crystal; system; functional; remark; ionic polarization from formal charges [μC/cm²]
rutile cell of 16 TiO2 formula units with 1 Ti replaced with Zn and 2 H inserted interstitially; lowest arrangement found, stress-free, space group P-1, the ideal rutile cell's axes a ≤ b; LDA; "not checked against measurements; the rutile cell can't hold a distortion that may lower it; functionals disagree on whether it's polar; undoped rutile TiO2 comes out much too soft; includes local shifts around the defects"; 0.0
(B, Ta) co-doped rutile TiO2 with 1 B and 1 Ta on Ti sites in 16 formula units; lowest arrangement found, stress-free, space group P1, the ideal rutile cell's axes a ≤ b; GGA-PBEsol; "not checked against measurements; the rutile cell can't hold a distortion that may lower it; the cell is polar, so this may be a frozen ferroelectric's response; undoped rutile TiO2 comes out much too soft; includes local shifts around the defects"; 14.6
a (001) superlattice of perovskite BaTiO3 and BaZrO3; 3 and 1 cation planes in turn, stress-free, space group Pmc21, pseudocubic axes a ≤ b; r2SCAN+rVV10; "not checked against measurements; the cell is polar, so this may be a frozen ferroelectric's response"; 23.2
(In + F)-doped rutile TiO2 (16-f.u. cell, 1 Ti replaced with In, 1 O replaced with F); lowest arrangement found, stress-free, space group Cm, the ideal rutile cell's axes a ≤ b; r2SCAN+rVV10; "not checked against measurements; functionals disagree on how polar it is; the cell is polar, so this may be a frozen ferroelectric's response; undoped rutile TiO2 comes out much too soft; includes local shifts around the defects"; 6.3
perovskite SrTiO3 with 1 Nd for Sr and 1 Al for Ti in 8 formula units; one quasi-random cell, stress-free, space group P1, pseudocubic axes a ≤ b ≤ c; GGA-PBEsol; "not checked against measurements; the cell is polar, so this may be a frozen ferroelectric's response; omits the quantum motion that keeps real SrTiO3 non-polar; includes local shifts around the defects"; 6.0
anatase TiO2 co-doped with 4 Zn and 8 Sb on Ti sites per 12 formula units; lowest arrangement found, stress-free, space group Cm, the ideal anatase cell's axes a ≤ b; r2SCAN+rVV10; "not checked against measurements; includes local shifts around the defects"; 2.0
a (001) superlattice of perovskite SrTiO3 and LaScO3; 1 and 1 cation planes in turn, stress-free, space group Pc, pseudocubic axes a ≤ b; GGA-PBEsol; "not checked against measurements; the cell is polar, so this may be a frozen ferroelectric's response; omits the quantum motion that keeps real SrTiO3 non-polar"; 20.6
(001)-stacked superlattice of perovskite-structured SrTiO3 and SrHfO3; 3 and 1 cation planes in turn, stress-free, space group Pc, pseudocubic axes a ≤ b; GGA-PBEsol; "not checked against measurements; functionals disagree on how polar it is; the cell is polar, so this may be a frozen ferroelectric's response; its symmetry isn't settled; omits the quantum motion that keeps real SrTiO3 non-polar"; 15.6
perovskite-type SrTiO3 with 2 Na on the Sr sublattice and 1 vacancy on the O sublattice per 8 formula units; lowest arrangement found, stress-free, space group P1, pseudocubic axes a ≤ b ≤ c; GGA-PBEsol; "not checked against measurements; the cell is polar, so this may be a frozen ferroelectric's response; its symmetry isn't settled; omits the quantum motion that keeps real SrTiO3 non-polar; includes local shifts around the defects"; 12.4
K/Ta co-doped perovskite CaTiO3 (1 K_Ca + 1 Ta_Ti per 8 f.u.); one quasi-random cell, stress-free, space group P1, pseudocubic axes a ≤ b ≤ c; r2SCAN+rVV10; "not checked against measurements; the perovskite cell's tilts and polarity may come from its cation order; the cell is polar, so this may be a frozen ferroelectric's response; includes local shifts around the defects"; 11.6
(Nd, Al) co-substituted perovskite SrTiO3 (2 Nd on Sr sites and 2 Al on Ti sites per 8 formula units); one quasi-random cell, stress-free, space group Cm, pseudocubic axes a ≤ b ≤ c; r2SCAN+rVV10; "not checked against measurements; functionals disagree on whether it's polar; the cell is polar, so this may be a frozen ferroelectric's response; omits the quantum motion that keeps real SrTiO3 non-polar; includes local shifts around the defects"; 2.8
perovskite CaTiO3:(La,K) with 1 La and 1 K on the Ca sublattice, 8 formula units; lowest arrangement found, stress-free, space group R3, pseudocubic axes a ≤ b ≤ c; GGA-PBEsol; "not checked against measurements; the perovskite cell's tilts and polarity may come from its cation order; the cell is polar, so this may be a frozen ferroelectric's response; includes local shifts around the defects"; 27.3
perovskite-type BaTiO3 co-doped on the Ti sublattice with 1 Mg and 2 Nb per 8 formula units; lowest arrangement found, stress-free, space group Cm, pseudocubic axes a ≤ b ≤ c; r2SCAN+rVV10; "not checked against measurements; the cell is polar, so this may be a frozen ferroelectric's response; includes local shifts around the defects"; 16.9
KNbO3 with the perovskite structure; (110) film at -2% biaxial strain, space group Amm2, pseudocubic axes a ≤ b; GGA-PBEsol; "not checked against measurements; the cell is polar, so this may be a frozen ferroelectric's response"; 25.3
perovskite BaTiO3 with 1 substitutional In_Ti and 1 interstitial H in 8 formula units; lowest arrangement found, stress-free, space group P1, pseudocubic axes a ≤ b ≤ c; LDA; "not checked against measurements; the cell is polar, so this may be a frozen ferroelectric's response; includes local shifts around the defects"; 15.1
perovskite-type CaTiO3 with 2 Er on the Ti sublattice and 1 vacancy on the O sublattice per 8 formula units; lowest arrangement found, stress-free, space group P1, pseudocubic axes a ≤ b ≤ c; r2SCAN+rVV10; "not checked against measurements; the cell is polar, so this may be a frozen ferroelectric's response; includes local shifts around the defects"; 19.6
superlattice of alternating rutile TiO2 and SnO2 layers in the (100) orientation; 7 and 1 cation planes in turn, stress-free, space group P2/m, the ideal rutile cell's axes; r2SCAN+rVV10; "not checked against measurements; the rutile cell can't hold a distortion that may lower it; functionals disagree on whether it's polar; undoped rutile TiO2 comes out much too soft"; 0.0